| Crystal | Symmetry | Case | Method | Remark | Result |
|---|---|---|---|---|---|
| trigonal Al₃InSbAs₃ | P3m1 | -1.5% equibiaxial strain in (10-10) | LDA | - | energy relative to the unstrained cell 4.863 meV/atom; mean in-plane stress, positive in tension -2.021 GPa |
| BeZn3S4 | P-43m | -0.8% uniaxial strain along [001] | r2SCAN | - | energy relative to the unstrained cell 0.261 meV/atom; uniaxial stress, positive in tension -0.571 GPa |
| zinc-blende BeSe | F-43m | +2.4% biaxial strain in the (111) plane, other dimensions held | LAK | - | energy relative to the unstrained cell 12.12 meV/atom; mean in-plane stress, positive in tension 4.382 GPa |
| orthorhombic lanthanum tantalate | - | +1% uniaxial deformation along [010] | PBEsol | - | energy relative to the unstrained cell 0.460 meV/atom; uniaxial stress, positive in tension 1.088 GPa |
| orthorhombic SnPbSeTe | Amm2 | +2% equibiaxial strain in (010) | rev-vdW-DF2 | - | energy relative to the unstrained cell 3.421 meV/atom; mean in-plane stress, positive in tension 0.972 GPa |
| orthorhombic AgK₂Sb | Cmcm | -1.5% uniaxial deformation along [100] | r2SCAN | - | energy relative to the unstrained cell 0.930 meV/atom; uniaxial stress, positive in tension -0.589 GPa |
| orthorhombic ZrKF₅ | Immm | -1.5% equibiaxial strain in (001) | LDA | - | energy relative to the unstrained cell 3.950 meV/atom; mean in-plane stress, positive in tension -2.400 GPa |
| bixbyite In2O3 | Ia-3 | +2.4% biaxial strain in the (001) plane | r2SCAN | - | energy relative to the unstrained cell 11.42 meV/atom; mean in-plane stress, positive in tension 5.699 GPa |
| Ta | Im-3m | +1% uniaxial strain along [001] | EAM (force field) | - | energy relative to the unstrained cell 0.835 meV/atom; uniaxial stress, positive in tension 1.526 GPa |
| orthorhombic boron nitride | Fmm2 | +3.6% [001]/[010] shear strain | BEEF-vdW | doubtful: it relaxed to a cell whose proportions differ from the given one's by over 8% | energy relative to the unstrained cell -0.046 meV/atom; shear stress -0.042 GPa |
| orthorhombic B₃NP₂ | Imm2 | +1.5% uniaxial deformation along [010] | r2SCAN | - | energy relative to the unstrained cell 3.199 meV/atom; uniaxial stress, positive in tension 7.248 GPa |
| monoclinic Be₂KCsBr₆ | Cm | +1.5% equibiaxial strain in (100) | mBEEF | - | energy relative to the unstrained cell 1.264 meV/atom; mean in-plane stress, positive in tension 0.467 GPa |
| tetragonal ZnHg₄S₅ | I-4m2 | +1% uniaxial deformation along [100] | PBEsol | - | energy relative to the unstrained cell 0.377 meV/atom; uniaxial stress, positive in tension 0.507 GPa |
| Rh3Sn | I4/mmm | -3% biaxial strain in the (100) plane | SevenNet-l3i5 (machine-learned potential) | - | energy relative to the unstrained cell 14.41 meV/atom; mean in-plane stress, positive in tension -5.485 GPa |
| Ca4PCl5 | C2/m | +2% uniaxial strain along [100], other dimensions held | MACE-MPA-0 (machine-learned potential) | - | energy relative to the unstrained cell 1.879 meV/atom; uniaxial stress, positive in tension 0.999 GPa |
| orthorhombic Sn₂OFBr | Cmme | +5.4% [010]/[001] shear strain | mBEEF | - | energy relative to the unstrained cell -3.226 meV/atom; shear stress 0.368 GPa |